Computed values

Compound	System	Method	Remark	Bader effective charge of the reacting Si atom at the reaction's saddle point [e]	Bader effective charge of the reacting O atom at the reaction's saddle point [e]	Bader effective charge of the reacting P atom at the reaction's saddle point [e]	Bader effective charge of the reacting F atom at the reaction's saddle point [e]
SiO2(101) surface in the α-cristobalite phase with a silanol number of 4.9 OH/nm² (single silanols)	etch step (*O)3SiF + PF3(g) → (*O)2SiF2 + *OPF2 (PF3 breaking the Si-O back bond), 1.63 nm² supercell	r²SCAN+rVV10	charges from the smooth valence density	3.26	-1.55	2.28	-0.80